{"compound": "CrMoRu6", "space_group": "P-6m2, #187", "system": "uniaxial strain ε = +3% along [11-20]", "method": "WC", "density of states within about 0.2 eV of the Fermi energy [states/eV per atom]": 1.099}
{"compound": "Zr2Te", "space_group": "Cmcm, #63", "method": "rMS-RPBEl", "density of states within about 0.2 eV of the Fermi energy [states/eV per atom]": 0.660}
{"compound": "SnTaMoS6", "space_group": "P3m1, #156", "system": "at a pressure of 4.5 GPa", "method": "M06-SX", "density of states within about 0.2 eV of the Fermi energy [states/eV per atom]": 0.172}
{"compound": "Ba2HfTaO6", "space_group": "P4/mmm, #123", "method": "DFT-r2SCAN", "density of states within about 0.2 eV of the Fermi energy [states/eV per atom]": 0.244}
{"compound": "ZrTaS2Te2", "space_group": "P3m1", "system": "-3.6% uniaxial strain along [1-100], other dimensions held", "method": "r²SCAN+D3(BJ)", "density of states within about 0.2 eV of the Fermi energy [states/eV per atom]": 0.534, "elastic strain energy [meV atom⁻¹]": 10.16, "uniaxial normal stress (compression negative) [GPa]": -3.970}
{"compound": "NiPt7Sn", "space_group": "Imm2", "method": "DFT-PBEsol", "density of states within about 0.2 eV of the Fermi energy [states/eV per atom]": 1.094, "electron spin polarization in an energy window around E_F [%]": -7.76, "largest single-site spin moment (m_max) [μB]": 0.258}
{"compound": "Ru", "system": "+3.38% [1-100]/[0001] shear strain", "method": "BEEF-vdW", "density of states within about 0.2 eV of the Fermi energy [states/eV per atom]": 0.893, "average band velocity magnitude at E_F [10⁵ m/s]": 6.008, "elastic strain energy [meV atom⁻¹]": 8.988, "shear stress τ [GPa]": 6.070}
{"compound": "A7 P", "space_group": "R-3m, #166", "system": "-1% (0001) biaxial strain", "method": "DFT (LDA)", "density of states within about 0.2 eV of the Fermi energy [states/eV per atom]": 0.201, "average band velocity magnitude at E_F [10⁵ m/s]": 6.535}
{"compound": "USi3", "space_group": "Pm-3m, #221", "system": "+0.5% (001) biaxial strain", "method": "r²SCAN+rVV10", "density of states within about 0.2 eV of the Fermi energy [states/eV per atom]": 0.679, "average band velocity magnitude at E_F [10⁵ m/s]": 4.639, "elastic strain energy [meV atom⁻¹]": 0.660, "mean in-plane stress σ_∥ (positive = tensile) [GPa]": 1.356}
{"compound": "Mn3FeZn2Al2", "space_group": "Fmmm", "method": "optPBE-vdW", "density of states within about 0.2 eV of the Fermi energy [states/eV per atom]": 0.606, "electron spin polarization in an energy window around E_F [%]": -40.66, "largest single-site spin moment (m_max) [μB]": 2.658}
{"compound": "ordered SnS0.25Se0.5Te0.25", "space_group": "R3m, #160", "system": "cell parameters taken from Ge4SSe2Te", "method": "DFT-HSE06", "density of states within about 0.2 eV of the Fermi energy [states/eV per atom]": 0.106}
{"compound": "PdRu", "space_group": "P-3m1, #164", "method": "MS-PBEl", "density of states within about 0.2 eV of the Fermi energy [states/eV per atom]": 1.283}
{"compound": "Cu2HgPbS4", "space_group": "I-42m, #121", "method": "rSCAN", "density of states within about 0.2 eV of the Fermi energy [states/eV per atom]": 0.239}
{"compound": "PbSn2ZnSe4", "space_group": "Pmm2, #25", "system": "cell parameters taken from PbSn2ZnS4", "method": "DFT-PBEsol", "density of states within about 0.2 eV of the Fermi energy [states/eV per atom]": 0.147}
{"compound": "Heusler MnCo2Ge", "system": "+1.5% (001) biaxial strain", "method": "DFT-HSE06", "density of states within about 0.2 eV of the Fermi energy [states/eV per atom]": 0.455, "electron spin polarization in an energy window around E_F [%]": -34.11, "largest single-site spin moment (m_max) [μB]": 3.743, "elastic strain energy [meV atom⁻¹]": 0.239, "mean in-plane stress σ_∥ (positive = tensile) [GPa]": -0.426, "measured": "unstrained MnCo2Ge (Fm-3m): ordered moment 3.61 μB (for Mn, spin moment, neutron scattering)"}
{"compound": "Nb6FeRh", "space_group": "Pm-3, #200", "method": "DFT-HSE06", "density of states within about 0.2 eV of the Fermi energy [states/eV per atom]": 0.418}
{"compound": "Ag2Al", "space_group": "Pmmn", "system": "-1.5% biaxial strain in the (001) plane, other dimensions held", "method": "DFT-r2SCAN", "density of states within about 0.2 eV of the Fermi energy [states/eV per atom]": 0.292, "elastic strain energy [meV atom⁻¹]": 5.555, "mean in-plane stress σ_∥ (positive = tensile) [GPa]": -3.811}
{"compound": "Hf2NbS5Te", "space_group": "Cm, #8", "system": "ε = -1.5% along [100], all other strain components zero", "method": "v2-sregTM", "density of states within about 0.2 eV of the Fermi energy [states/eV per atom]": 0.377}
{"compound": "B19 TiPd", "space_group": "Pmma, #51", "system": "uniaxial strain ε = -1.2% along [100]", "method": "vdW-DF-cx", "density of states within about 0.2 eV of the Fermi energy [states/eV per atom]": 1.180, "average band velocity magnitude at E_F [10⁵ m/s]": 2.897}
{"compound": "Ba2Pd2Al", "space_group": "Fdd2", "method": "rev-vdW-DF2", "density of states within about 0.2 eV of the Fermi energy [states/eV per atom]": 0.690}
{"compound": "TiMoMgC", "space_group": "P6_3mc, #186", "method": "DFT-r2SCAN", "density of states within about 0.2 eV of the Fermi energy [states/eV per atom]": 0.585}
{"compound": "MoReS4", "space_group": "P-6m2, #187", "system": "at a pressure of 1 GPa", "method": "SCAN", "density of states within about 0.2 eV of the Fermi energy [states/eV per atom]": 0.456, "electron spin polarization in an energy window around E_F [%]": 44.67, "largest single-site spin moment (m_max) [μB]": 0.629}
{"compound": "Zr2V2B3", "space_group": "C2/m, #12", "system": "(010)-plane biaxial strain: +2%, cell clamped out of plane", "method": "AM05", "density of states within about 0.2 eV of the Fermi energy [states/eV per atom]": 0.721}
{"compound": "V3Co7", "space_group": "C2/m", "system": "+1% biaxial strain in the (100) plane", "method": "DFT-r2SCAN", "density of states within about 0.2 eV of the Fermi energy [states/eV per atom]": 0.884, "elastic strain energy [meV atom⁻¹]": 3.215, "mean in-plane stress σ_∥ (positive = tensile) [GPa]": 4.710}
{"compound": "WC-type MoN", "space_group": "P-6m2", "method": "WC", "density of states within about 0.2 eV of the Fermi energy [states/eV per atom]": 0.551, "average band velocity magnitude at E_F [10⁵ m/s]": 6.235}
{"compound": "Sr4PdAu3", "space_group": "Pmm2, #25", "system": "uniaxial strain ε = +1.5% along [001]", "method": "TM", "remark": "doubtful", "density of states within about 0.2 eV of the Fermi energy [states/eV per atom]": 0.503}
{"compound": "NbV4Co5", "space_group": "P4/mmm, #123", "system": "cell parameters taken from NbV4Rh5", "method": "DFT-PBEsol", "density of states within about 0.2 eV of the Fermi energy [states/eV per atom]": 1.385}
{"compound": "ordered Sn0.5Ge1.5Pb3", "space_group": "R3m, #160", "method": "rSCAN", "density of states within about 0.2 eV of the Fermi energy [states/eV per atom]": 0.212}
{"compound": "IrNiPd4", "space_group": "Amm2, #38", "method": "vdW-DF2", "density of states within about 0.2 eV of the Fermi energy [states/eV per atom]": 1.826, "electron spin polarization in an energy window around E_F [%]": -34.80, "largest single-site spin moment (m_max) [μB]": 0.947}
{"compound": "VNbSe2Te2", "space_group": "P-6m2, #187", "method": "DFT-PBEsol", "density of states within about 0.2 eV of the Fermi energy [states/eV per atom]": 0.708, "electron spin polarization in an energy window around E_F [%]": -0.42, "largest single-site spin moment (m_max) [μB]": 1.237}
{"compound": "WTe3", "space_group": "Cmcm, #63", "system": "+5.4% [001]/[100] shear strain", "method": "BEEF-vdW", "density of states within about 0.2 eV of the Fermi energy [states/eV per atom]": 0.409, "elastic strain energy [meV atom⁻¹]": 12.87, "shear stress τ [GPa]": 2.801}
{"compound": "TaRh", "space_group": "R-3m, #166", "method": "DFT-PBEsol", "density of states within about 0.2 eV of the Fermi energy [states/eV per atom]": 1.202, "average band velocity magnitude at E_F [10⁵ m/s]": 4.584, "isotropic shear modulus μ (Hill approximation) [GPa]": 65.07, "Hill-averaged Young's modulus [GPa]": 179.0, "energy per atom referenced to the Pmma structure [meV atom⁻¹]": 280.1, "Poisson's ratio (Voigt–Reuss–Hill average)": 0.375}